Calculations on an O atom (bonded to 3 Ga; 1.71 Å from the defect) at interstitial H (charge +1; as a hydroxyl; nearest metals Ga at 2.3 Å, Ga at 2.6 Å, In at 2.7 Å, Ga at 2.9 Å and Ga at 3.1 Å) in low-density non-crystalline InGaZnO₄ (mass density 4.75 g/cm³) with HSE06 on r2SCAN geometries (remark: such values missed their lab check; a learned potential made the glass; includes a lasting rearrangement of the glass) yield a ¹⁷O quadrupole coupling C_Q (eQV_zz/h) of 4.66 MHz.
With LAK on r2SCAN geometries, we obtain for an O atom (bonded to 3 In and 1 Ga; 2.82 Å from the defect) at an O vacancy holding two H (charge +2; as one H on metal and a hydroxyl; the missing O was bonded to 2 In, 1 Ga and 1 Zn; nearest metals In at 2.0 Å, In at 2.2 Å, Ga at 2.2 Å, Zn at 2.9 Å and Ga at 3.4 Å) in a-InGaZnO (In:Ga:Zn = 3:1:2) (remark: such values missed their lab check; a learned potential made the glass) a ¹⁷O quadrupole coupling C_Q (eQV_zz/h) of -2.58 MHz.
With HSE06 on r2SCAN geometries, we obtain for an O atom (bonded to 1 In and 3 Zn; 3.74 Å from the defect) at interstitial H (charge -1; as H on metal; nearest metals Zn at 1.6 Å, Zn at 1.7 Å, Zn at 2.6 Å, Zn at 2.6 Å and Zn at 2.8 Å) in non-crystalline In-Zn oxide of metal composition In:Zn = 1:3 (remark: such values missed their lab check; a learned potential made the glass; usually not the lowest form at this charge; includes a lasting rearrangement of the glass) a ¹⁷O quadrupole coupling C_Q (eQV_zz/h) of -4.28 MHz.
Calculations on an O atom (bonded to 3 In and 1 Zn; 2.96 Å from the defect) at interstitial H (charge -1; as H on metal; nearest metals Zn at 1.8 Å, In at 1.8 Å, In at 2.8 Å, Ga at 2.9 Å and In at 3.0 Å) in amorphous In-Ga-Zn oxide (In:Ga:Zn = 4:1:1) with DFT-r2SCAN (remark: such values missed their lab check; a learned potential made the glass; usually not the lowest form at this charge) yield a ¹⁷O quadrupole coupling C_Q (eQV_zz/h) of -2.63 MHz and a η (EFG) of 0.45.
Calculations on an O atom (bonded to 3 In at 2.13 to 2.16 Å) in non-crystalline In-Zn oxide of metal composition In:Zn = 2:1 (undefected host, quenched structure no. 2) with LAK on r2SCAN geometries (remark: such values missed their lab check; a learned potential made the glass) yield a ¹⁷O quadrupole coupling C_Q (eQV_zz/h) of 4.66 MHz.
With r2SCAN with semicore states, we obtain for an O atom (bonded to 3 In and 1 Ga at 1.91 to 2.35 Å) in a-InGaZnO (In:Ga:Zn = 3:2:1) (undefected host, quenched structure no. 2) (remark: such values missed their lab check; a learned potential made the glass) a ¹⁷O quadrupole coupling C_Q (eQV_zz/h) of 1.63 MHz.
Calculations on an O atom (bonded to 3 Ga; 3.09 Å from the defect) at an O vacancy holding one H (charge -1; as H on metal; the missing O was bonded to 3 Ga; nearest metals Ga at 1.1 Å, Ga at 1.6 Å, Ga at 2.5 Å, Ga at 3.1 Å and Ga at 3.4 Å) in am-Ga₂O₃ with HSE06 on r2SCAN geometries (remark: such values missed their lab check; a learned potential made the glass; metals trap two of the electrons, and in HSE06 such forms are almost never as stable as charge +1) yield a ¹⁷O quadrupole coupling C_Q (eQV_zz/h) of 5.90 MHz.
With DFT-r2SCAN, we obtain for an O atom (bonded to 3 In and 1 Zn; 3.49 Å from the defect) at an O vacancy holding two H (charge 0; as two H on metals; the missing O was bonded to 1 In, 1 Ga and 1 Zn; nearest metals Zn at 1.9 Å, Ga at 1.9 Å, In at 2.3 Å, Zn at 3.4 Å and Zn at 3.5 Å) in a-InGaZnO (In:Ga:Zn = 5:1:6) (remark: such values missed their lab check; a learned potential made the glass) a ¹⁷O quadrupole coupling C_Q (eQV_zz/h) of -3.09 MHz and a η (EFG) of 0.37.
With LAK on r2SCAN geometries, we obtain for an O atom (bonded to 1 In and 2 Ga; 3.06 Å from the defect) at an O vacancy (charge +2; the missing O was bonded to 2 Ga and 1 Zn; nearest metals Zn at 1.6 Å, Ga at 2.4 Å, Ga at 2.7 Å, Zn at 3.5 Å and Ga at 3.5 Å) in a-InGaZnO (In:Ga:Zn = 2:3:1) (remark: such values missed their lab check; a learned potential made the glass; the sign means little, as η is near 1) a ¹⁷O quadrupole coupling C_Q (eQV_zz/h) of -4.48 MHz.
With LAK on r2SCAN geometries, we obtain for an O atom (bonded to 3 Ga; 2.89 Å from the defect) at interstitial H (charge +1; as a hydroxyl; nearest metals Ga at 2.2 Å, Zn at 2.4 Å, Zn at 2.5 Å, Zn at 2.6 Å and Ga at 2.7 Å) in amorphous Ga-Zn oxide (Ga:Zn = 1:1) (remark: such values missed their lab check; a learned potential made the glass) a ¹⁷O quadrupole coupling C_Q (eQV_zz/h) of 5.70 MHz.
Calculations on an O atom (bonded to 4 In at 2.13 to 2.31 Å) in am-In₂O₃ (undefected host, quenched structure no. 4) with LAK on r2SCAN geometries (remark: such values missed their lab check; a learned potential made the glass) yield a ¹⁷O quadrupole coupling C_Q (eQV_zz/h) of 1.89 MHz.
With DFT-r2SCAN, we obtain for an O atom (bonded to 2 In and 1 Zn at 1.87 to 2.12 Å) in a-InGaZnO (In:Ga:Zn = 4:2:3) (undefected host, quenched structure no. 6) (remark: such values missed their lab check; a learned potential made the glass) a ¹⁷O quadrupole coupling C_Q (eQV_zz/h) of 4.67 MHz and a η (EFG) of 0.52.
With HSE06 on r2SCAN geometries, we obtain for an O atom (bonded to 2 In and 1 Ga; 3.05 Å from the defect) at interstitial H (charge +1; as a hydroxyl; nearest metals Ga at 2.4 Å, Ga at 2.5 Å, In at 2.5 Å, In at 2.6 Å and Ga at 3.1 Å) in non-crystalline In-Ga oxide of metal composition In:Ga = 1:1 (remark: such values missed their lab check; a learned potential made the glass) a ¹⁷O quadrupole coupling C_Q (eQV_zz/h) of 6.00 MHz.
Calculations on an O atom (bonded to 1 In and 2 Ga; 3.36 Å from the defect) at interstitial H (charge +1; as a hydroxyl; nearest metals Ga at 2.3 Å, Ga at 2.4 Å, Ga at 2.5 Å, In at 3.1 Å and In at 3.2 Å) in non-crystalline In-Ga oxide of metal composition In:Ga = 1:5 with LAK on r2SCAN geometries (remark: such values missed their lab check; a learned potential made the glass) yield a ¹⁷O quadrupole coupling C_Q (eQV_zz/h) of 4.95 MHz.
With r2SCAN with semicore states, we obtain for an O atom (bonded to 1 In and 2 Ga at 1.84 to 2.15 Å) in a-InGaZnO (In:Ga:Zn = 2:1:1) (undefected host, quenched structure no. 6) (remark: such values missed their lab check; a learned potential made the glass) a ¹⁷O quadrupole coupling C_Q (eQV_zz/h) of 5.00 MHz.
With LAK on r2SCAN geometries, we obtain for an O atom (neighbours Ga at 1.85 Å (which has 4 O), Ga at 1.86 Å (4 O), In at 2.30 Å (6 O); 2.38 Å from the defect) at an O vacancy (charge 0; the missing O was bonded to 1 In and 3 Ga; nearest metals Ga at 1.4 Å, Ga at 1.5 Å, Ga at 2.4 Å, In at 2.4 Å and Ga at 3.2 Å) in a-InGaZnO (In:Ga:Zn = 1:3:2) (remark: such values missed their lab check; a learned potential made the glass) a ¹⁷O quadrupole coupling C_Q (eQV_zz/h) of 5.39 MHz and a η (EFG) of 0.45.
Calculations on an O atom (bonded to 1 In, 2 Ga and 1 Zn at 1.88 to 2.32 Å) in a-InGaZnO (In:Ga:Zn = 1:1:2) (undefected host, quenched structure no. 1) with r2SCAN with semicore states (remark: such values missed their lab check; a learned potential made the glass) yield a ¹⁷O quadrupole coupling C_Q (eQV_zz/h) of -2.56 MHz.
Calculations on an O atom (bonded to 1 In, 1 Ga and 1 Zn; 3.09 Å from the defect) at an O vacancy holding one H (charge -1; as H on metal; the missing O was bonded to 3 Ga; nearest metals Ga at 1.4 Å, Zn at 2.0 Å, Ga at 2.3 Å, Zn at 3.0 Å and Ga at 3.2 Å) in a-InGaZnO (In:Ga:Zn = 1:2:1) with HSE06 on r2SCAN geometries (remark: such values missed their lab check; a learned potential made the glass; metals trap two of the electrons, and in HSE06 such forms are almost never as stable as charge +1) yield a ¹⁷O quadrupole coupling C_Q (eQV_zz/h) of 4.69 MHz.
Calculations on an O atom (bonded to 4 In; 3.97 Å from the defect) at interstitial H (charge -1; as H on metal; nearest metals Ga at 1.5 Å, In at 2.3 Å, In at 2.5 Å, In at 3.3 Å and Ga at 3.4 Å) in non-crystalline In-Ga oxide of metal composition In:Ga = 3:1 with LAK on r2SCAN geometries (remark: such values missed their lab check; a learned potential made the glass; usually not the lowest form at this charge; includes a lasting rearrangement of the glass) yield a ¹⁷O quadrupole coupling C_Q (eQV_zz/h) of -1.47 MHz.
With LAK on r2SCAN geometries, we obtain for an O atom (bonded to 3 In; 2.76 Å from the defect) at interstitial H (charge -1; as H on metal; nearest metals In at 1.9 Å, Ga at 2.4 Å, In at 2.6 Å, Ga at 2.9 Å and In at 3.0 Å) in non-crystalline In-Ga oxide of metal composition In:Ga = 2:1 (remark: such values missed their lab check; a learned potential made the glass; usually not the lowest form at this charge) a ¹⁷O quadrupole coupling C_Q (eQV_zz/h) of 3.74 MHz.